formula; space group; system; theory; share of Ta d at the top of a free layer's filled states [%]; share of U s at the top of a free layer's filled states [%]; share of U d at the top of a free layer's filled states [%]; share of U f at the top of a free layer's filled states [%]; share of F s at the bottom of a free layer's empty states [%]; share of F p at the bottom of a free layer's empty states [%]
FO5TaU; P-1, No. 2; orbitals: F O Ta U; r2SCAN+rVV10; 0.0; 0.0; 0.0; 26; 0.0; 0.0